Calculated properties

the cubic tungsten manganese silicide WMn2Si (110) surface (Fm-3m) (10.1 Å thick film) was studied in PBEsol, where its DOS near EF (about ±0.2 eV) equals 0.761 states/eV per atom, its degree of spin polarisation around EF equals -27.04 % and its largest on-site spin moment equals 1.292 μB. Within LDA, the (100) surface plane of tetragonal Ti4CoCu3 intermetallic (I4mm) (4.3 Å thick film) is found to have a DOS near EF (about ±0.2 eV) of 1.013 states/eV per atom. Within r2SCAN, the (100) surface plane of tetragonal YAu2Ga2 intermetallic (P4/nmm) (6.4 Å thick film) is found to have a DOS near EF (about ±0.2 eV) of 0.649 states/eV per atom. the orthorhombic titanium niobium silicide TiNbSi4 (110) surface (F222) (8.3 Å thick film) was studied in PBEsol, where its DOS near EF (about ±0.2 eV) equals 0.485 states/eV per atom. Within HSE06, the monoclinic barium palladium phosphide BaPd8P2 (001) surface (C2/m) (22.5 Å thick film) is found to have a DOS near EF (about ±0.2 eV) of 0.268 states/eV per atom. Within HSE06, the (100) surface plane of tetragonal La6ZnIn intermetallic (I4/mmm) (5.3 Å thick film) is found to have a DOS near EF (about ±0.2 eV) of 1.083 states/eV per atom. Within WC, the (001) surface plane of cubic PdHg intermetallic (P213) (10.4 Å thick film) is found to have a DOS near EF (about ±0.2 eV) of 0.318 states/eV per atom. Within r²SCAN-L, a two-dimensional (2D) nanosheet of rhombohedral GeSbTe3 (R3m) (2L) (remark: doubtful) is found to have a DOS near EF (about ±0.2 eV) of 0.487 states/eV per atom. Within r2SCAN, the tetragonal gold indium antimonide Au3InSb2 (100) surface (I4/mmm) (5.9 Å thick film) (remark: doubtful) is found to have a DOS near EF (about ±0.2 eV) of 0.501 states/eV per atom. A (110) film of HfPt2Au (about 12 Å thick, with Cu for the outermost Au) was studied in PBEsol, where its DOS near EF (about ±0.2 eV) equals 0.368 states/eV per atom. Within AM05, Ca2AgCu2 (C2/c) is found to have a DOS near EF (about ±0.2 eV) of 0.441 states/eV per atom. the trigonal indium tin telluride InSn2Te3 (11-20) surface (P-3m1) (4.4 Å thick film) was studied in LDA, where its DOS near EF (about ±0.2 eV) equals 0.403 states/eV per atom. The (10-10) surface of La4AgZn2Al (R-3m) (7.6 Å film) was studied in r²SCAN+SOC, where its DOS near EF (about ±0.2 eV) equals 1.058 states/eV per atom. CrMnRuSb (F-43m) was studied in r2SCAN, where its DOS near EF (about ±0.2 eV) equals 0.588 states/eV per atom, its mean Fermi velocity ⟨vF⟩ equals 2.855 10⁵ m/s, its degree of spin polarisation around EF equals 0.86 % and its largest on-site spin moment equals 3.780 μB. Within OFR2, a thin film exposing the (100) face of YRh2Ga2 intermetallic (ca. 8 Å thick, in the ordered crystal's own setting, outermost Ga sites occupied by Ge) is found to have a DOS near EF (about ±0.2 eV) of 0.643 states/eV per atom. Within HSE06, a thin film exposing the (100) face of ordered Hf0.8Ti0.2C (approx. thickness: 7 Å, orientation: {310} (parent cubic basis), substitution: B for outermost C) is found to have a DOS near EF (about ±0.2 eV) of 0.199 states/eV per atom. Within r2SCAN, the (10-11) surface of Nb6Cr7 (R-3m) (4.2 Å film) is found to have a DOS near EF (about ±0.2 eV) of 1.239 states/eV per atom. A thin film exposing the (110) face of manganese rhodium telluride MnRhTe (ca. 11 Å thick, in the ordered crystal's own setting, outermost Mn sites occupied by Cd) was studied in PBEsol, where its DOS near EF (about ±0.2 eV) equals 0.529 states/eV per atom, its degree of spin polarisation around EF equals 57.78 % and its largest on-site spin moment equals 3.659 μB. Within LDA, the tetragonal calcium rhodium phosphide CaRhP (100) surface (I41md) (8.2 Å thick film) is found to have a DOS near EF (about ±0.2 eV) of 0.498 states/eV per atom. Within HSEsol, the (001) surface plane of tetragonal PdAu4Ag4 intermetallic (I4/mmm) (4.0 Å thick film) (remark: doubtful: the k-mesh, or the interpolation on it, may be too coarse) is found to have a DOS near EF (about ±0.2 eV) of 0.281 states/eV per atom. Mg4Pd5Cu (P4/mmm) was studied in HSE06, where its DOS near EF (about ±0.2 eV) equals 0.228 states/eV per atom. Within BEEF-vdW, rhombohedral Rh4Co intermetallic (R-3m) is found to have a DOS near EF (about ±0.2 eV) of 1.307 states/eV per atom, a degree of spin polarisation around EF of -10.43 % and a largest on-site spin moment of 1.735 μB. The (10-10) surface of CeNiZn (P-62m) (5.9 Å film) was studied in PBEsol+SOC, where its DOS near EF (about ±0.2 eV) equals 2.800 states/eV per atom, its largest on-site spin moment equals 0.735 μB and its magnitude of the largest atomic orbital magnetic moment equals 0.776 μB. the hexagonal ordered W0.5Mo0.5Ge (11-20) surface (P-6m2) (9.5 Å thick film) was studied in optB88-vdW, where its DOS near EF (about ±0.2 eV) equals 0.515 states/eV per atom. cubic plutonium germanide PuGe3 (Pm-3m) was studied in r2SCAN (remark: not the ground state), where its DOS near EF (about ±0.2 eV) equals 0.830 states/eV per atom, its mean Fermi velocity ⟨vF⟩ equals 3.691 10⁵ m/s, its degree of spin polarisation around EF equals 37.01 % and its largest on-site spin moment equals 4.909 μB. Within HSE06, tetragonal yttrium platinum sulfide Y5PtS4 (I4/mmm) is found to have a DOS near EF (about ±0.2 eV) of 0.399 states/eV per atom. A thin film exposing the (100) face of HfVGa intermetallic (ca. 9 Å thick, in the ordered crystal's own setting, outermost Ga sites occupied by In) was studied in PBEsol, where its DOS near EF (about ±0.2 eV) equals 1.047 states/eV per atom. the trigonal zirconium tantalum aluminum carbide Zr3Ta2AlC2 (11-20) surface (P3m1) (4.7 Å thick film) was studied in r2SCAN, where its DOS near EF (about ±0.2 eV) equals 0.832 states/eV per atom. the monoclinic Zr8N3O2 (110) surface (C2/m) (11.0 Å thick film) was studied in HISS, where its DOS near EF (about ±0.2 eV) equals 0.368 states/eV per atom. Within r2SCAN, trigonal Ni2In2Bi intermetallic (P3m1) is found to have a DOS near EF (about ±0.2 eV) of 0.504 states/eV per atom. Within optB88-vdW, a two-dimensional (2D) nanosheet of monoclinic HfSbSe4 (C2/m) (1 ML) is found to have a DOS near EF (about ±0.2 eV) of 0.427 states/eV per atom. Within LDA, the tetragonal strontium cobalt platinum oxide Sr2CoPtO6 (100) surface (I4/m) (5.2 Å thick film) is found to have a DOS near EF (about ±0.2 eV) of 0.719 states/eV per atom, a degree of spin polarisation around EF of -3.54 % and a largest on-site spin moment of 1.685 μB.